Computed values

optB88-vdW//r2SCAN+rVV10 run on SiOCH, modeled as methylated amorphous SiO₂ with 2.8 Si-CH₃ and 1.4 OH per nm², reaction [C4H12NSi]* + Ru(tmm)(CO)3 → [C4H12NSi]Ru(tmm)(CO)2* + CO (Ru(tmm)(CO)3 = tricarbonyl(trimethylenemethane)ruthenium) at a full inhibitor layer of bis(dimethylamino)dimethylsilane (bound by SiMe2(NMe2)2 + H* → SiC4H12N* + C2H7N; 0.7 per nm²), 1.45 nm² cell (remark: not checked against measurements; an unconfirmed saddle; one patch of a glass that a learned potential made; the slab may have a lower form) finished: energy of the transition state with respect to the separated reactants = 1.18 eV, barrier height measured from the adsorbed state = 1.98 eV